DFT results

According to HISS, O substituting for C complexed with N substituting for C (O_C–N_C) in 4H-silicon carbide (at two h-type C lattice sites, spin moment 1 μB in the +2 charge state and 0 μB in the +1 charge state, the +1 state being metastable rather than the lowest-energy form) (remark: the pair isn't bound at some charges; such values missed their lab check) has an emission FWHM at 0 K for electron capture in charge state +2 of 0.32 eV and a photoluminescence linewidth at 0 K for recombination of a valence-band hole with the defect in charge state +1 of 0.59 eV.
At the DFT-HSE06 level, Pd on Ga's site in β-Ga2O3 (space group C2/m) (on the Ga site with 6 O neighbours at a mean 2.00 Å, net spin 0 μB at charge +1 and 1 μB at charge 0) (remark: the host also self-traps holes; such values missed their lab check) shows a photoluminescence linewidth at 0 K for recombination of a valence-band hole with the defect in charge state 0 of 0.57 eV.